Simulation summary

With r2SCAN+U, we obtain for NbO6TaV2 [R3] a Ta RMS displacement per axis at 298 K of 0.058 Å, a Nb RMS displacement per axis at 298 K of 0.060 Å, a V RMS displacement per axis at 298 K of 0.066 Å and an O RMS displacement per axis at 298 K of 0.075 Å. With r2SCAN+rVV10 shifted to the HSE06 gap, we obtain for Fe4TeSe3 [Amm2] a refractive index n along [100] at λ = 589 nm of 3.86, a refractive index nb at 589 nm of 3.82 and an index of refraction for c-polarized light (589 nm) of 2.81. With r2SCAN+rVV10, we obtain for the 197Au Mössbauer resonance in Au2O10Se3 [Cmc21] an electric quadrupole splitting at the gold nucleus of -0.41 mm/s, a Vzz at the Au nucleus of -3.78 ×10²¹ V/m² and a η of the EFG at Au of 0.38. Calculations on wurtz-stannite AgCd2GaSe4 with r2SCAN+rVV10 yield an Ag RMS displacement per axis at 298 K of 0.187 Å, a Cd RMS displacement per axis at 298 K of 0.149 Å, a Ga RMS displacement per axis at 298 K of 0.118 Å and a Se RMS displacement per axis at 298 K of 0.129 Å. With HSE06, we obtain for a zinc vacancy in stannite CuInS4Zn2 (remark: further charges may be stable) a (-1/-2) defect level above the top of the valence band of 0.70 eV and a (-1/-2) defect level below the bottom of the conduction band of 1.34 eV. Calculations on F-43m ZnSe(111)A on P-3m1 AgScSe2(0001) with r2SCAN+rVV10 yield a work of separation per unit area of 1.01 J m-2. With r2SCAN+rVV10 shifted to the HSE06 gap, we obtain for C28H14Cl2N4 [P-1] a n(589 nm) of 3.27. Calculations on YNi6Si4 [P-6m2] with r2SCAN yield a lowest plasmon energy of 18.37 eV and a spectral width of the indefinite-permittivity range of 0.00 eV. With r2SCAN+rVV10 shifted to the HSE06 gap, we obtain for AuHK2 [Cmcm] an α_dir(589 nm) of 12 per μm. With r2SCAN, we obtain for Ca5Si2Sb [I4/mcm] a closest Si–Si contact distance of 2.51 Å, a nearest-neighbour Ca–Si distance of 3.05 Å and a nearest-neighbour Ca–Sb distance of 3.31 Å. With r2SCAN, we obtain for Ga5IrTi6 [Immm] a Vzz at the Ir nucleus of -23.9 ×10²¹ V/m², a η of the EFG at Ir of 0.24, an unsigned quadrupole coupling constant (QCC) of Ir of 471 MHz and a highest-frequency Ir NQR line of 238 MHz. With r2SCAN, we obtain for AuS3SrY [P21/m] a Vzz at the Au nucleus of 26.9 ×10²¹ V/m², a η of the EFG at Au of 0.12, an unsigned quadrupole coupling constant (QCC) of Au of 356 MHz and a highest-frequency Au NQR line of 178 MHz. Calculations on MoFeRhPt [I-4m2] with r2SCAN with spin–orbit coupling yield a MAE per unit volume of -0.69 MJ/m³ and a magnetic anisotropy energy (MAE) of -0.24 meV per magnetic atom. Calculations on Rb6AlS4 [P63mc] with r2SCAN+rVV10 yield a Vzz at the Al nucleus of 0.36 ×10²¹ V/m², a η of the EFG at Al of 0.01, an unsigned quadrupole coupling constant (QCC) of Al of 1.27 MHz and a highest-frequency Al NQR line of 0.382 MHz. With r2SCAN+rVV10 shifted to the HSE06 gap, we obtain for caesium dichloroiodide (CsICl2) [R-3m] an Abbe number of 20. Calculations on AsCrNi14 [P4/mmm] with r2SCAN with spin–orbit coupling yield a MAE per unit volume of 0.11 MJ/m³, a magnetic anisotropy energy (MAE) of 0.0095 meV per magnetic atom and a magnetocrystalline anisotropy field μ₀H_A of 0.88 T. With r2SCAN, we obtain for La12MgSi5 [Immm] a total DOS at the Fermi energy of 0.63 per eV per atom and a bare electronic specific heat coefficient γ of 26.8 mJ/(mol K²). Calculations on AuLaPt2Si [P4/nmm] with r2SCAN yield a Vzz at the Au nucleus of 5.45 ×10²¹ V/m² and a η of the EFG at Au of 0.00. With r2SCAN, we obtain for Ag3PdF7 [Cm] an rms displacement u_rms of F along [100] at T = 298 K of 0.149 Å, a √⟨u_b²⟩ of F at 298 K of 0.152 Å and an rms thermal displacement of F atoms parallel to c at 298 K of 0.166 Å. Calculations on Br4Cl3TeV3 [P1] with HSE06 yield a computed minimum direct band gap of 1.98 eV and a computed band gap with SOC of 1.90 eV. With r2SCAN with HSE06 band edges, we obtain for promethium on the barium site in barium orthovanadate (Ba3V2O8) [R-3m] (6c site at fractional coordinates (0, 0, 0.21), growth optimized for forming this defect) a defect formation energy ΔHD,q (q = +1, EF = EV) of -2.74 eV, a defect formation energy ΔHD,q (q = 0, EF = EV) of 1.83 eV and a defect formation energy ΔHD,q (q = -1, EF = EV) of 7.28 eV. With r2SCAN with spin–orbit coupling, we obtain for conduction electrons in Al2Ba3P4 [Pnma] a maximum PF/τ at 900 K of 27 ×10¹⁰ W/(m K² s). Calculations on Be2PtZr2 [P4/mbm] with r2SCAN yield a Vzz at the Pt nucleus of 43.1 ×10²¹ V/m² and a η of the EFG at Pt of 0.00. Calculations on CuSiZr2 [P21/m] with r2SCAN yield a ΔHf of -0.6 eV/atom.